Simulation summary

Pr₄Mg₃Ru₂ [P2/m] | r2SCAN meta-GGA (remark: 4f moments left out; the magnetic order is undecided) | maximum local magnetic moment: 0.15 Bohr magnetons | saturation magnetization: 0.02 T | absolute spin polarisation at the Fermi level: 3 % | energetic preference for ferromagnetism over the lowest-lying alternative ordering: -1 meV per magnetic atom
ScNi₁₂Sn₃ [P4/mmm] | r2SCAN meta-GGA (remark: the magnetic order is undecided) | maximum local magnetic moment: 0.34 Bohr magnetons | saturation magnetization: 0.06 T | absolute spin polarisation at the Fermi level: 51 % | energetic preference for ferromagnetism over the lowest-lying alternative ordering: 0.0 meV per magnetic atom